Computed values

- amorphous SiO2 surface with 4.1 OH groups per nm², band of the antisymmetric Si-O stretch of O bonded to two Si (the higher in wavenumber of 2 such; one mode per cell) at the reacting site after the step O-H* + O-SiCl3* → (O)2SiCl2* + HCl (earlier: SiCl4 binds at O-H and loses Cl as HCl), 1.5 nm² per periodic cell: rev-vdW-DF2 (remark: not checked against measurements; one small patch, and a learned potential made the glass; the product may have lower forms) IR intensity per cell with the field normal to the surface 270 km/mol
- clean (110) facet of Mo, reaction HfCp(OMe)3 → Hf(C5H5)(OMe)2* + OMe* (HfCp(OMe)3 = (cyclopentadienyl)trimethoxohafnium), in-plane cell area 1.12 nm²: r2SCAN+rVV10 net Bader charge of the reacting Mo atom at the TS 0.01 e, net Bader charge of the reacting Hf atom at the TS 1.98 e, net Bader charge of the reacting O atom at the TS -1.21 e